First-principles data

We ran r2SCAN on In substituting for Cr in CrMnO4 (Cmcm) (1 in 6) (remark: not the ground state) and found that its total magnetic moment per cell is 27 μB and its largest single-site spin moment (m<sub>max</sub>) is 3.685 μB.
When YHfCu4 (P4/mmm) is calculated with HSE12s, the calculated bandgap is 0.00 eV.
When strontium fluorotitanate (Fm-3m, No. 225) is calculated with PBEsol, the frequency of the lowest Γ-point optical mode (negative values denote imaginary frequencies) is 18.86 1/cm.
When a Ge-for-In substitution (Ge<sub>In</sub>) in BaMgPt<sub>2</sub>In (I-4m2, No. 119) (sublattice concentration 1/5) is calculated with PBEsol, the density of states N(E) averaged over approximately E<sub>F</sub> ± 0.4 eV is 0.476 states/eV per atom.
When Ba<sub>2</sub>Ir<sub>2</sub>Al<sub>7</sub>In (P2/m, No. 10) is calculated with HISS, the calculated bandgap is 0.00 eV.
When the (10-10) surface of Rh2Ga2Ge (P-3m1) (3.6 Å film) is calculated with HSE06 (remark: doubtful: it includes the strain energy of another functional's geometry), the γ<sub>surf</sub> is 1.59 J m⁻².
When SnSi<sub>3</sub>S<sub>4</sub>Te<sub>4</sub> (P1, No. 1) is calculated with r²SCAN+D3(BJ) (remark: doubtful: two programs disagree under rev-vdW-DF2), the lattice parameter b is 7.548 angstrom.
We ran r²SCAN+SOC on La<sub>5</sub>Zn<sub>4</sub>Al (P4/mmm, No. 123) and found that its density of states N(E) averaged over approximately E<sub>F</sub> ± 0.2 eV is 1.024 states/eV per atom.
When the (010) HgIn<sub>2</sub>PbCl<sub>4</sub> surface (C2/m, No. 12) (t<sub>film</sub> = 6.5 Å) is calculated with HSE06, the E<sub>vac</sub> − E<sub>CBM</sub> is 3.19 eV.
When the (010) YScN<sub>2</sub> surface (C2/m, No. 12) (t<sub>film</sub> = 14.9 Å) is calculated with HSE03, the calculated minimum direct band gap is 1.074 eV.
When Cs2Ge3Te5 (C2/m) is calculated with AM05 (remark: doubtful: the gap is so narrow that the bands may be crossed or inverted), the calculated bandgap is 0.03 eV.
When ZrBi (P4/nmm, No. 129) is calculated with PBEsol, the density of states N(E) averaged over approximately E<sub>F</sub> ± 0.2 eV is 0.580 states/eV per atom and the Fermi-surface average of v<sub>F</sub> is 5.235 10⁵ m/s.
When the (10-10) Hf<sub>4</sub>In<sub>2</sub>BN surface (P-3m1, No. 164) (t<sub>film</sub> = 5.8 Å) is calculated with HISS, the work function φ is 4.24 eV.
When the (100) gallium orthotantalate surface (C2/m, No. 12) (t<sub>film</sub> = 18.0 Å) is calculated with mTASK, the E<sub>vac</sub> − E<sub>CBM</sub> is 0.94 eV.
We ran PBEsol on a neutral Au monovacancy (V<sub>Au</sub>) (next to 5 In and 1 Sb) in Au<sub>4</sub>In<sub>3</sub>Sb (I4/mmm, No. 139) (32-atom cell, μ<sub>i</sub> = μ<sub>i</sub>(pure element)) and found that its ΔE<sub>f</sub> is 0.62 eV.
We ran HSE06 on Mg substituting for Ni in γ′-Ni3Al (Pm-3m) (1 in 24) (remark: doubtful) and found that its substitutional energy is 1.24 eV.